As<sub>4</sub>BaCaMg<sub>4</sub> (Cmme, no. 67) / HSE06 hybrid DFT / calculated electronic band gap: 1.0 eV
InPd<sub>6</sub>Y<sub>2</sub> (P-3m1, no. 164) / DFT (PBEsol) / calculated electronic band gap: 0.0 eV
Ir<sub>4</sub>NiRh<sub>5</sub> (P4/mmm, no. 123), under uniaxial strain of -0.5% in the [001] direction / r2SCAN meta-GGA / calculated electronic band gap: 0.0 eV
C<sub>6</sub>GeSi<sub>5</sub> (P3m1, no. 156) / r2SCAN meta-GGA / calculated electronic band gap: 0.0 eV
SSe<sub>2</sub>TeZn<sub>4</sub> (Cm, no. 8), under uniaxial strain of -2.4% in the [010] direction / DFT (PBEsol) / calculated electronic band gap: 0.7 eV
C<sub>6</sub>HfSi<sub>4</sub>Zr (Cm, no. 8), +2% biaxial strain parallel to (001), zero out-of-plane strain / TASK / calculated electronic band gap: 1.0 eV
Y3GaSe4S2 (P1), +2.4% biaxial strain in the (001) plane / HSE06 hybrid DFT / calculated electronic band gap: 2.5 eV
NaBaZnSb (F-43m), on the lattice of NaBaHgSb / DD-RSH-CAM / calculated electronic band gap: 1.0 eV
Nb3TeS5 (P31m), on the lattice of Zr3TeS5 / HSE06+D3(BJ) / calculated electronic band gap: 0.0 eV
Ir<sub>3</sub>Se<sub>2</sub>Te<sub>4</sub> (C2/m, no. 12), uniaxial ε_[100] = +1.5%, ε<sub>⊥</sub> = 0 / HSE06 hybrid DFT / calculated electronic band gap: 0.0 eV
Y2SnTe4 (Cm), at 0.5 GPa / r2SCAN meta-GGA / calculated electronic band gap: 0.8 eV
AsIn<sub>8</sub>N<sub>2</sub>P<sub>3</sub>Sb<sub>2</sub> (C2, no. 5) / DFT-LDA / calculated electronic band gap: 0.0 eV